Calculated properties

With ωB97M-V//r2SCAN+rVV10, we obtain for the reaction [C6H6N]* + Ru(tmm)(CO)3 → [C6H6N]Ru(tmm)(CO)2* + CO (Ru(tmm)(CO)3 = tricarbonyl(trimethylenemethane)ruthenium) at a full inhibitor layer of aniline (bound by aniline → C6H6N* + H*; 1.4 per nm²) on dried amorphous SiO2, with strained, exposed Si and 1.4 free OH per nm² (1.45 nm² cell) (remark: not checked against measurements; one patch of a glass that a learned potential made; the slab has a lower form) a ΔE, separated reactants → adsorbed products of 0.43 eV and a ΔE, separated reactants → separated products of 0.65 eV.